{"formula": "4H-silicon carbide", "sg": "P63mc, no. 186", "case": "Ga(Si)–Mg(Si) complex, 4H polytype, charge -1, Cs symmetry, atom: the defect's Mg, with 4 C as neighbours", "xc": "DFT-r2SCAN", "remark": "the ground state's spin is unsure", "single-atom spring constant k_max along the stiffest direction with all other atoms clamped [eV/Å²]": 13.4, "second-largest eigenvalue of the single-atom Hessian (all other atoms frozen) [eV/Å²]": 10.6, "on-site force constant along the softest direction (all other atoms fixed) [eV/Å²]": 9.63}
{"formula": "V_O+H near the interface of the HfO2/SiO2/Si(001) stack (model 2)", "case": "0.8 Å deep in a-SiO2 from interface 1 (top (001) surface of Si)", "xc": "DFT-r2SCAN", "remark": "one site in one model; not checked against measurements", "H detachment energy to a free atom (electron chemical potential at the Si valence band top, positive if bound) [eV]": 1.58}
{"formula": "outward diffusion of N at the Si-terminated NiSi2(111) surface", "case": "the most weakly bound atom of an adsorbed layer of 5.9 N atoms/nm² (3 per cell), with the others left on the surface, from its most stable site up to 2.58 Å deep to that on the surface", "xc": "RPBE + harmonic transition-state theory on rescaled rev-vdW-DF2 geometries and vibrations", "remark": "not checked against measurements; the layer reconstructs the surface, and other reconstructions may be lower; a whole plane shifted sideways, so it may depend on the slab's size; the saddle leads to a state with a displaced host atom", "log₁₀ rate constant (s⁻¹) at 200 °C": 0.1, "log₁₀ rate constant (s⁻¹) at 300 °C": 2.4, "log₁₀ rate constant (s⁻¹) at 400 °C": 4.0}
{"formula": "InGaZnO4 (amorphous, low density, 4.75 g/cm³)", "case": "O atom (neighbours Ga at 1.82 Å (which has 4 O), Zn at 1.95 Å (4 O), In at 2.02 Å (6 O), In at 2.61 Å (6 O); 3.82 Å from the defect) at an O vacancy (charge +2; the missing O was bonded to 1 In, 1 Ga and 1 Zn; nearest metals Zn at 2.3 Å, In at 3.3 Å, Ga at 3.3 Å and In at 3.6 Å), broadening of 1 eV, energy axis shifted so the ZnO peak matches experiment", "xc": "LAK with a full core hole on r2SCAN geometries", "remark": "such values missed their lab check; a learned potential made the glass", "O K-edge XANES peak energy (peak 5 of 5) [eV]": 547.5}
{"formula": "a-InGaZnO (In:Ga:Zn = 10:1:1)", "case": "O atom (neighbours In at 2.08 Å (which has 5 O), In at 2.18 Å (5 O), In at 2.25 Å (4 O), In at 2.37 Å (5 O); 2.96 Å from the defect) at an O vacancy holding one H (charge +1; as H on metal; the missing O was bonded to 2 In and 1 Ga; nearest metals In at 1.8 Å, In at 2.2 Å, Ga at 2.8 Å, In at 3.2 Å and In at 3.6 Å)", "xc": "DFT-r2SCAN", "remark": "such values missed their lab check; a learned potential made the glass", "C_Q(¹⁷O) [MHz]": 2.10, "asymmetry parameter η of the electric field gradient tensor": 0.44}
{"formula": "wurtzite gallium nitride", "case": "Ca(Ga)–P(N) complex, lowest-energy configuration for each charge state", "xc": "DFT-HSE06", "remark": "its two charges lie on unlike sites or axes; not checked against measurements", "CTL (+1/0) referenced to the valence band edge, cell volume changed hydrostatically by -1.5% [eV]": 1.083, "CTL (+1/0) referenced to the valence band edge, cell volume changed hydrostatically by +1.5% [eV]": 1.073, "Fermi level above E_V at which the stable charge state changes between +1 and 0, with +2% biaxial strain in the (001) plane [eV]": 0.618, "thermodynamic transition level (+1/0) relative to the valence band maximum, uniaxial stress along [100] giving +1% strain, energetically preferred orientation [eV]": 1.067}
{"formula": "a-InGaZnO (In:Ga:Zn = 1:1:2)", "case": "Zn atom (bonded to 4 O; 3.18 Å from the defect) at an O vacancy (charge +2; the missing O was bonded to 2 In and 2 Zn; nearest metals Zn at 2.3 Å, In at 2.3 Å, In at 2.4 Å, Zn at 2.9 Å and Zn at 3.2 Å)", "xc": "HSE06 on r2SCAN geometries", "remark": "such values missed their lab check; a learned potential made the glass; includes a lasting rearrangement of the glass", "C_Q (e²qQ/h) of ⁶⁷Zn [MHz]": 26.1}
{"formula": "amorphous In-Ga-Zn oxide (In:Ga:Zn = 1:2:1)", "case": "O atom (bonded to 1 In, 1 Ga and 1 Zn at 1.82 to 2.11 Å), defect-free, quenched sample 8", "xc": "DFT-r2SCAN", "remark": "such values missed their lab check; a learned potential made the glass", "C_Q(¹⁷O) [MHz]": 4.28, "asymmetry parameter η of the electric field gradient tensor": 0.78}
{"formula": "hydroxylated monoclinic HfO2(-111), with 2.3 terminal OH and 2.3 bridging OH per nm²", "case": "band of the O-H stretch of OH bonded to two Hf (2 modes per cell) at the reacting site before the step O-H* + HfCp2Cl2 → O-Hf(C5H5)2Cl* + HCl, 1.3 nm² cell", "xc": "rev-vdW-DF2", "remark": "not checked against measurements; other bonds also changed, which the equation doesn't show", "IR band intensity per simulation cell (electric field along the surface normal) [km/mol]": 15}
{"formula": "SnO2 (amorphous)", "case": "reaction Sn-O + H2 → Sn-H + H-O of one molecule with one Sn-O bond, for the bond that gave the lowest TS in the search", "xc": "r2SCAN on r2SCAN+rVV10 geometries", "remark": "barely checked against measurements; a learned potential made the glass; probably about 0.2 eV too low, to judge by coupled cluster on molecules; the search is unsure in glasses with a metal; reducing the cations instead may be far more favourable; the attacked bond doesn't fully break; the H passes by way of another atom", "activation barrier ΔE‡ referenced to the molecule's most stable precursor state at the bond [eV]": 0.14}
{"formula": "gas-phase ion-pair formation e⁻ + Si(NMe2) → Si⁻ + NMe2⁺ (rearranged) + e⁻", "xc": "ωB97M-V//ωB97X-D3(BJ)", "remark": "not checked against measurements", "E_th (thermochemical, 0 K) [eV]": 8.41}
{"formula": "cubic niobium", "sg": "Im-3m, no. 229", "case": "substitutional Ru on the Nb site at the 1/2⟨111⟩ screw dislocation, b = 1/2⟨111⟩, line direction ⟨111⟩, defect spacing of 8.5 Å along the line", "xc": "DFT-PBEsol", "d_NN(Ru) at the dislocation core [Å]": 2.70, "Löwdin Q(Ru), core site [e]": 0.15, "lowest-energy site to core center distance [Å]": 8.9, "Voronoi excess volume of its most favourable core site before segregation [%]": -0.6}